Calculated properties

With DFT-r2SCAN, we obtain for N3Tb4Y in R-3m a volume of 19.6 Å³ per atom.
With DFT-r2SCAN, we obtain for B6C2ScTi4 in R-3m a volume of 9.4 Å³ per atom.
Calculations on GeN2Ti3 in P6_3/mmc with DFT-r2SCAN yield a volume of 11.6 Å³ per atom.
With DFT-r2SCAN, we obtain for Zr2V2C3 in C2/m a volume of 12.4 Å³ per atom.
With DFT-r2SCAN, we obtain for GaPtSi in Cmce a volume of 16.0 Å³ per atom.
With rev-vdW-DF2, we obtain for Hg3O7S2 in C2/c a volume of 16.9 Å³ per atom.
With r2SCAN+rVV10, we obtain for CuScTe2Zr5 in Amm2 a volume of 21.4 Å³ per atom.
Calculations on Ge5Li13Mg3Pd5Te3 in R3m with r2SCAN+rVV10 yield a volume of 16.7 Å³ per atom.
With DFT-r2SCAN, we obtain for Pt2Ga2O7 in P2/m a volume of 11.0 Å³ per atom.
Calculations on Li5SrMgBi3 in R3m with HSE06+D3 yield a volume of 21.5 Å³ per atom.
With r2SCAN+rVV10, we obtain for BiGaKSb3 in Pnma a volume of 33.1 Å³ per atom.
Calculations on O20Ta2Ti3V4W in Cmm2 with r2SCAN+U yield a volume of 10.8 Å³ per atom.
With DFT-HSE06, we obtain for AlLaO6W in P312 a volume of 12.8 Å³ per atom.
Calculations on ordered HfTe0.5Se1.5 in Pm with DFT-r2SCAN yield a volume of 28.3 Å³ per atom.
Calculations on FeGa2N3 in Cmc2_1 with DFT-r2SCAN yield a volume of 11.4 Å³ per atom.
With DFT-r2SCAN, we obtain for Au2Si2Y in P4/nmm a volume of 18.6 Å³ per atom.